Calculated properties

We ran HSE06 ΔSCF on a Ga atom (bonded to 4 N at 1.84 to 1.96 Å; 1.8 Å from the defect's centre; 1.5 Å into the GaN from the interface at the N face (000-1) of GaN) at an N dangling bond (backed by three Ga) (charge -1; 0.9 Å into the GaN from the interface at the N face (000-1) of GaN) in a stack of slab of GaN with Si₃N₄-covered polar faces (remark: atoms' shifts narrowly missed their lab check; one small model of the interface) and found that its core-level Ga 2p binding-energy shift (relative to the mean line inside the GaN without the defect) is -0.59 eV. We ran r²SCAN ΔSCF on a Ga atom (neighbours O at 1.89, 1.89, 1.90 and 2.16 Å; H at 1.69 Å; nearest metal Ga at 3.09 Å; 1.69 Å from the defect) at interstitial H (charge -1; as H on metal; nearest metals Ga at 1.7 Å, In at 2.2 Å, In at 2.8 Å, Ga at 2.9 Å and Ga at 3.1 Å) in non-crystalline In-Ga oxide of metal composition In:Ga = 2:1 (remark: not checked against measurements; a learned potential made the glass; the structure isn't a minimum in HSE06; usually not the lowest form at this charge; without the cell's charged background, about 0.2 eV higher per unit of positive charge) and found that its core-level Ga 2p binding-energy shift (relative to its element's mean in the defect-free film) is -0.33 eV. We ran HSE06 ΔSCF on r²SCAN geometries on a Ga atom (neighbours O at 1.81, 1.86, 1.89 and 1.89 Å; nearest metal Zn at 3.06 Å) in amorphous In-Ga-Zn-O (In:Ga:Zn = 2:1:3) (quenched, defect-free, sample ID 6) (remark: not checked against measurements; a learned potential made the glass) and found that its core-level Ga 2p binding-energy shift (relative to its element's mean in the defect-free film) is 0.35 eV. When a Ga atom (bonded to 3 O at 1.85 to 1.92 Å and 1 In at 2.77 Å; 1.5 Å from the defect's centre; 6.8 Å into the amorphous InGaZnO4 from the interface) at an O vacancy (charge 0; 6.3 Å into the amorphous InGaZnO4 from the interface) in a stack of a-HfO₂-coated a-InGaZnO₄ is calculated with r²SCAN ΔSCF on HSE06 geometries (remark: atoms' shifts narrowly missed their lab check; one small model of the interface; includes a wider rearrangement of the stack), the core-level Ga 2p binding-energy shift (relative to the mean line inside the amorphous InGaZnO4 without the defect) is -0.46 eV. We ran LAK ΔSCF on r²SCAN geometries on a Ga atom (neighbours O at 1.87, 1.93, 1.97 and 1.99 Å; H at 1.63 Å; nearest metal Ga at 3.02 Å; 1.63 Å from the defect) at interstitial H (charge -1; as H on metal; nearest metals Ga at 1.6 Å, Ga at 1.8 Å, Ga at 2.8 Å, Ga at 2.9 Å and Ga at 3.0 Å) in amorphous-phase Ga₂O₃ (remark: not checked against measurements; a learned potential made the glass; usually not the lowest form at this charge; without the cell's charged background, about 0.2 eV higher per unit of positive charge) and found that its core-level Ga 2p binding-energy shift (relative to its element's mean in the defect-free film) is -0.44 eV. We ran LAK ΔSCF on r²SCAN geometries on a Ga atom (neighbours O at 1.86, 1.87 and 1.93 Å; H at 1.53 Å; nearest metal Ga at 2.81 Å; 1.53 Å from the defect) at interstitial H (charge -1; as H on metal; nearest metals Ga at 1.5 Å, Zn at 2.2 Å, Ga at 2.7 Å, Ga at 3.0 Å and Ga at 3.3 Å) in amorphous Ga-Zn oxide (Ga:Zn = 5:1) (remark: not checked against measurements; a learned potential made the glass; usually not the lowest form at this charge; includes a lasting rearrangement of the glass; without the cell's charged background, about 0.2 eV higher per unit of positive charge) and found that its core-level Ga 2p binding-energy shift (relative to its element's mean in the defect-free film) is -0.02 eV. We ran r²SCAN ΔSCF on a Ga atom occupying a Hf lattice site adjacent to a La atom occupying a Hf lattice site in HZO (space group Pc, no. 7) (polar orthorhombic phase, Hf and Zr in alternate (001) planes, charge -2, atom: Ga with 5 O at 1.91 to 2.29 Å, part of the defect) (remark: such values missed their lab check, which had only other elements) and found that its core-level Ga 2p binding-energy shift (relative to Ga on Hf's site at charge -1) is -0.07 eV, its initial-state part of the Ga 2p shift (relative to Ga on Hf's site at charge -1) is -0.05 eV and its final-state (screening) part of the Ga 2p shift (relative to Ga on Hf's site at charge -1) is -0.02 eV. When a Ga atom (with a share of the trapped electrons; neighbours O at 1.89, 1.97 and 2.02 Å; H at 2.05 Å; nearest metal Ga at 2.40 Å; 1.69 Å from the defect) at an O vacancy holding one H (charge -1; as H on metal; the missing O was bonded to 1 In and 2 Ga; nearest metals Ga at 1.7 Å, Ga at 2.1 Å, Ga at 2.5 Å, In at 3.2 Å and In at 3.4 Å) in amorphous In-Ga-Zn oxide (In:Ga:Zn = 1:2:1) is calculated with HSE06 ΔSCF on r²SCAN geometries (remark: not checked against measurements; a learned potential made the glass; metals trap two of the electrons, and in HSE06 such forms are almost never as stable as charge +1; includes a lasting rearrangement of the glass; without the cell's charged background, about 0.2 eV higher per unit of positive charge), the core-level Ga 2p binding-energy shift (relative to its element's mean in the defect-free film) is -0.53 eV. When a Ga atom (bonded to 3 O at 1.80 to 1.94 Å and 1 N at 1.85 Å; bonded to the added N; 0.7 Å into the amorphous InGaZnO4 from the interface) at an O vacancy with 2 N in place of 2 O beside it (charge +2; 0.8 Å into the amorphous InGaZnO4 from the interface) in a stack of a-Al₂O₃-coated a-InGaZnO₄ is calculated with r²SCAN ΔSCF on HSE06 geometries (remark: atoms' shifts narrowly missed their lab check; one small model of the interface; includes a wider rearrangement of the stack), the core-level Ga 2p binding-energy shift (relative to the mean line inside the amorphous InGaZnO4 without the defect) is -0.02 eV. When a Ga atom (with a share of the trapped electrons; neighbours O at 1.91, 1.93 and 1.94 Å; nearest metal Ga at 2.45 Å; 1.86 Å from the defect) at an O vacancy (charge 0; the missing O was bonded to 3 Ga; nearest metals Ga at 1.4 Å, Ga at 1.9 Å, Ga at 2.3 Å, In at 3.4 Å and Ga at 3.7 Å) in amorphous In-Ga oxide (In:Ga = 1:1) is calculated with HSE06 ΔSCF on r²SCAN geometries (remark: not checked against measurements; a learned potential made the glass), the core-level Ga 2p binding-energy shift (relative to its element's mean in the defect-free film) is -0.50 eV. When a Ga atom (with a share of the trapped electrons; neighbours O at 1.89, 1.89 and 1.93 Å; nearest metal Ga at 2.45 Å; 4.5 Å from the defect) at interstitial H (charge -1; as a hydroxyl; nearest metals Zn at 2.5 Å, In at 2.6 Å, In at 2.6 Å, Ga at 2.6 Å and In at 2.9 Å) in amorphous In-Ga-Zn oxide (In:Ga:Zn = 3:1:1) is calculated with LAK ΔSCF on r²SCAN geometries (remark: not checked against measurements; a learned potential made the glass; metals trap two of the electrons, and in HSE06 such forms are almost never as stable as charge +1; includes a lasting rearrangement of the glass; without the cell's charged background, about 0.2 eV higher per unit of positive charge), the core-level Ga 2p binding-energy shift (relative to its element's mean in the defect-free film) is -0.47 eV. When a Ga atom (with a share of the trapped electrons; neighbours O at 1.86, 1.88 and 1.90 Å; nearest metal Ga at 2.43 Å; 4.04 Å from the defect) at interstitial H (charge -1; as a hydroxyl; nearest metals Ga at 2.5 Å, Ga at 2.5 Å, Ga at 2.6 Å, Ga at 3.0 Å and Ga at 3.1 Å) in non-crystalline Ga-Zn oxide of metal composition Ga:Zn = 2:1 is calculated with LAK ΔSCF on r²SCAN geometries (remark: not checked against measurements; a learned potential made the glass; metals trap two of the electrons; includes a lasting rearrangement of the glass; without the cell's charged background, about 0.2 eV higher per unit of positive charge), the core-level Ga 2p binding-energy shift (relative to its element's mean in the defect-free film) is -0.52 eV. When a Ga atom (with a share of the trapped electrons; neighbours O at 1.86, 1.92, 2.01 and 2.35 Å; nearest metal In at 2.76 Å; 3.54 Å from the defect) at an O vacancy holding one H (charge -1; as H on metal; the missing O was bonded to 2 In, 1 Ga and 1 Zn; nearest metals In at 2.1 Å, Zn at 2.1 Å, Ga at 2.3 Å, In at 2.9 Å and Ga at 3.4 Å) in amorphous In-Ga-Zn oxide (In:Ga:Zn = 2:3:1) is calculated with r²SCAN ΔSCF (remark: not checked against measurements; a learned potential made the glass; it may ionize in a larger cell; metals trap two of the electrons, and in HSE06 such forms are almost never as stable as charge +1; without the cell's charged background, about 0.2 eV higher per unit of positive charge), the core-level Ga 2p binding-energy shift (relative to its element's mean in the defect-free film) is -0.45 eV. We ran HSE06 ΔSCF on r²SCAN geometries on an Ir atom occupying a Ga lattice site in CuAu-I ordered InGaAs₂ (space group P-4m2, no. 115) (In and Ga in alternate (001) planes (the real alloy is mostly random), charge +2, atom: Ga with 4 As at 2.46 to 2.56 Å, 4.2 Å from the defect) (remark: such values missed their lab check, which had only other elements; one k-point can split like atoms by about 0.3 eV) and found that its core-level Ga 2p binding-energy shift (relative to the perfect crystal) is 0.35 eV. We ran r²SCAN ΔSCF on HSE06 geometries on a Ga atom (bonded to 4 O at 1.82 to 1.89 Å; 3.3 Å from the defect's centre; 0.5 Å into the amorphous Al2O3 from the interface) at an O vacancy with added 2 H (charge +4; 2.5 Å into the β-Ga2O3 from the interface) in a stack of amorphous Al₂O₃ film on a β-Ga₂O₃(-201) substrate (remark: atoms' shifts narrowly missed their lab check; one small model of the interface; the glass has partly ordered; includes a wider rearrangement of the stack; atoms move off their sites; the passivant doesn't stay bonded at the defect; includes this model's interface dipole) and found that its core-level Ga 2p binding-energy shift (relative to the mean line inside the β-Ga2O3 without the defect) is 1.38 eV. We ran r²SCAN ΔSCF on a Ga atom (neighbours O at 1.88, 1.89, 1.90, 2.04 and 2.09 Å; nearest metal In at 3.13 Å; 2.39 Å from the defect) at interstitial H (charge +1; as a hydroxyl; nearest metals Zn at 2.3 Å, Ga at 2.4 Å, In at 2.6 Å, Ga at 3.0 Å and In at 3.0 Å) in amorphous In-Ga-Zn-O (In:Ga:Zn = 3:2:1) (remark: not checked against measurements; a learned potential made the glass; without the cell's charged background, about 0.2 eV higher per unit of positive charge) and found that its core-level Ga 2p binding-energy shift (relative to its element's mean in the defect-free film) is 0.21 eV. We ran HSE06 ΔSCF on a Ga atom (bonded to 4 O at 1.83 to 1.88 Å; 3.4 Å from the defect's centre; 4.5 Å into the amorphous InGaZn4O7 from the interface) at N on O's site with added H (charge +6; 4.0 Å into the amorphous InGaZn4O7 from the interface) in a stack of a-HfO₂-coated a-InGaZn₄O₇ (remark: atoms' shifts narrowly missed their lab check; one small model of the interface; includes a wider rearrangement of the stack; an unsure alignment; atoms move off their sites) and found that its core-level Ga 2p binding-energy shift (relative to the same atom without the defect) is 0.66 eV. We ran r²SCAN ΔSCF on a N atom occupying a P lattice site adjacent to an interstitial H atom in zinc-blende gallium phosphide (space group F-43m, no. 216) (charge +1, atom: Ga with 1 N at 2.06 Å and 3 P at 2.35 to 2.40 Å, 2.1 Å from the defect) (remark: such values missed their lab check, which had only other elements; one k-point can split like atoms by about 0.3 eV) and found that its core-level Ga 2p binding-energy shift (relative to the perfect crystal) is 0.54 eV, its initial-state part of the Ga 2p shift (relative to the perfect crystal) is 0.38 eV and its final-state (screening) part of the Ga 2p shift (relative to the perfect crystal) is 0.16 eV. We ran r²SCAN ΔSCF on HSE06 geometries on a Ga atom (bonded to 1 O at 1.90 Å and 3 N at 1.91 to 1.94 Å; bonded to the added O; 1.4 Å into the Al0.25Ga0.75N from the interface at the N face (000-1) of Al0.25Ga0.75N) at an N dangling bond (backed by two Ga and one Al) with O in place of the N (charge 0; 1.1 Å into the Al0.25Ga0.75N from the interface at the N face (000-1) of Al0.25Ga0.75N) in a stack of slab of Al₀.₂₅Ga₀.₇₅N with SiO₂-covered polar faces (remark: atoms' shifts narrowly missed their lab check; one small model of the interface) and found that its core-level Ga 2p binding-energy shift (relative to the mean line inside the Al0.25Ga0.75N without the defect) is 0.58 eV. We ran HSE06 ΔSCF on r²SCAN geometries on a Ga atom (neighbours O at 1.87, 1.88 and 1.90 Å; H at 1.54 Å; nearest metal Zn at 3.08 Å; 1.54 Å from the defect) at an O vacancy holding two H (charge 0; as two H on metals; the missing O was bonded to 2 Ga and 1 Zn; nearest metals Ga at 1.8 Å, Ga at 2.1 Å, Zn at 2.1 Å, Ga at 3.5 Å and Zn at 3.7 Å) in amorphous Ga-Zn oxide (Ga:Zn = 1:1) (remark: not checked against measurements; a learned potential made the glass) and found that its core-level Ga 2p binding-energy shift (relative to its element's mean in the defect-free film) is 0.08 eV. We ran HSE06 ΔSCF on r²SCAN geometries on a metal with a share of the trapped electrons at an O vacancy holding one H (charge -1; with two electrons trapped on metals) in amorphous InGaZnO4 (cooled at 270 K/ps) (remark: not checked against measurements; a learned potential made the glass; without the cell's charged background, about 0.2 eV higher per unit of positive charge; most sites may ionize in a larger cell; some sites include a lasting rearrangement of the glass; most sites are probably less stable than at charge +1) and found that its core-level Ga 2p binding-energy shift (relative to its element's mean in the defect-free film, mean over 7 sites where that is Ga) is -0.83 eV, its core-level Ga 2p binding-energy shift (relative to its element's mean in the defect-free film, lowest of 7 sites where that is Ga) is -1.66 eV and its core-level Ga 2p binding-energy shift (relative to its element's mean in the defect-free film, highest of 7 sites where that is Ga) is -0.26 eV. When a Ga atom (bonded to 3 N at 1.86 to 1.87 Å; 3.2 Å from the defect's centre; 1.4 Å into the GaN from the interface at the Ga face (0001) of GaN) at an O vacancy with added 2 H (charge +4; 1.7 Å into the amorphous Al2O3 from the interface at the Ga face (0001) of GaN) in a stack of Al₂O₃ layer on the (0001) surface of GaN is calculated with PBEsol ΔSCF on HSE06 geometries (remark: atoms' shifts narrowly missed their lab check; one small model of the interface; the glass has partly ordered; includes a wider rearrangement of the stack; the passivant doesn't stay bonded at the defect), the core-level Ga 2p binding-energy shift (relative to the mean line inside the GaN without the defect) is 1.92 eV, the initial-state part of the Ga 2p shift (relative to the mean line inside the GaN without the defect) is 1.95 eV and the final-state (screening) part of the Ga 2p shift (relative to the mean line inside the GaN without the defect) is -0.03 eV. We ran LAK ΔSCF on r²SCAN geometries on a Ga atom (with a share of the trapped electrons; neighbours O at 1.86, 1.90 and 1.98 Å; nearest metal Ga at 2.37 Å; 1.72 Å from the defect) at an O vacancy holding one H (charge -1; as H on metal; the missing O was bonded to 3 Ga; nearest metals Ga at 1.7 Å, Ga at 1.7 Å, Ga at 1.7 Å, Ga at 3.5 Å and Ga at 3.7 Å) in amorphous In-Ga-Zn oxide (In:Ga:Zn = 1:4:1) (remark: not checked against measurements; a learned potential made the glass; metals trap two of the electrons, and in HSE06 such forms are almost never as stable as charge +1; without the cell's charged background, about 0.2 eV higher per unit of positive charge) and found that its core-level Ga 2p binding-energy shift (relative to its element's mean in the defect-free film) is -0.85 eV. We ran LAK ΔSCF on r²SCAN geometries on a Ga atom (neighbours O at 1.84, 1.87, 1.88 and 1.88 Å; nearest metal Zn at 2.87 Å; 2.49 Å from the defect) at interstitial H (charge +1; as a hydroxyl; nearest metals Zn at 2.3 Å, Zn at 2.4 Å, Ga at 2.5 Å, Zn at 2.8 Å and Zn at 3.0 Å) in amorphous Ga-Zn oxide (Ga:Zn = 1:2) (remark: not checked against measurements; a learned potential made the glass; without the cell's charged background, about 0.2 eV higher per unit of positive charge) and found that its core-level Ga 2p binding-energy shift (relative to its element's mean in the defect-free film) is 0.36 eV.